## Zr2C3 (space group Cmcm)
r2SCAN+rVV10 results
volume: 11.7 Å³ per atom

## tetragonal BiFeO3, ε_[110] = +2.4%, uniaxial
PBEsol+U results
magnetic moment: 0.00 μB per atom
experiment: BiFeO3 (perovskite): saturation moment per atom 0.01 μB (in a saturating field, 5 K, weak ferromagnetism of canted antiferromagnet, epitaxial film, SQUID magnetometry)

## monoclinic CoFePdNi (space group P2/m, monoclinic)
r2SCAN results
remark: doubtful: the cell isn't fully relaxed
Poisson's ratio (Hill average): 0.324
longitudinal speed of sound in a polycrystal: 5.413 km/s
transverse speed of sound in a polycrystal: 2.761 km/s
elastic Debye temperature: 398.9 K

## hexagonal EuCu2Al3 (space group P6/mmm, hexagonal)
r2SCAN results
spin polarisation near the Fermi level: 73.78 %
largest spin moment on one atom: 6.405 μB